## α-quartz SiO2(10-10) with 7.6 vicinal silanols per nm², reaction O-H* + Si2Cl6 → O-Si(SiCl3)Cl2* + HCl (first ligand exchange; SiCl3 = trichlorosilyl), A$_{cell}$ = 1.31 nm²
r2SCAN+rVV10 results
remark: not checked against measurements
E(pre-reaction complex) − E(surface) − E(gas-phase reactant): -0.60 eV
final-state energy with the by-product desorbed, referenced to the isolated reactants: -0.30 eV
ΔE from infinitely separated reactants to infinitely separated products for the best of the sites tested: -0.35 eV
relative energy of the adsorbed product state before desorption (separated reactants = 0): -0.42 eV
volatile by-product desorption energy: 0.12 eV